When LiTaS3 (space group R3c) is calculated with DFT (PBEsol), the E_form is -1.01 eV per atom.